DFT (PBEsol) predicts that the band of the Si-N stretch of NH bonded to Hf and Si (mixed with the bend of NH bonded to Hf and Si; one mode per cell) at the reacting site after the step N-H* + HfCl4 → N-HfCl3* + HCl on amorphous Si3N4 with 4.3 NH2 and 4.3 NH per nm² (1.2 nm² cell) (remark: not checked against measurements; one small patch, and a learned potential made the glass; the product may have lower forms) has an infrared intensity (per cell, field normal to the surface) of 8.0 km/mol. r2SCAN+rVV10 predicts that NO on hydroxylated m-HfO$_{2}$(-111) (2.3 terminal OH, 2.3 bridging OH, 2.3 H$_{2}$O per nm²) (undissociated, 0.76 molecules/nm²) has a deformation energy of the surface of 0.05 eV, a deformation energy of the adsorbate of 0.00 eV, an interaction energy of the deformed adsorbate and surface of -0.60 eV, a nonlocal dispersion term of the adsorption energy of -0.16 eV, a zero-point energy change on adsorption of 0.04 eV and a highest harmonic wavenumber of the adsorbate of 1927 cm-1. LAK on r2SCAN geometries predicts that an O atom (bonded to 3 Ga at 1.88 to 1.89 Å) in non-crystalline Ga-Zn oxide of metal composition Ga:Zn = 5:1 (quenched structure 5, no defects) (remark: such values missed their lab check; a learned potential made the glass) has a quadrupole coupling C_Q of ¹⁷O of 5.70 MHz. LAK ΔSCF on r2SCAN geometries predicts that an In atom (with a share of the trapped electrons; neighbours O at 2.04, 2.17, 2.22 and 2.44 Å; nearest metal Ga at 2.79 Å; 1.78 Å from the defect) at an O vacancy with one H 4.3 Å away (charge -1; as H on metal; the missing O was bonded to 1 In and 2 Ga; the metals nearest to the vacant site are Ga at 1.6 Å, Ga at 1.7 Å, In at 1.8 Å, Ga at 2.7 Å and Ga at 4.2 Å) in non-crystalline In-Ga oxide of metal composition In:Ga = 1:1 (remark: not checked against measurements; a learned potential made the glass; metals trap two of the electrons, and in HSE06 such forms are almost never as stable as charge +1; without the cell's charged background, about 0.2 eV higher per unit of positive charge) has a core-level In 3d binding-energy shift (relative to its element's mean in the defect-free film) of -0.52 eV.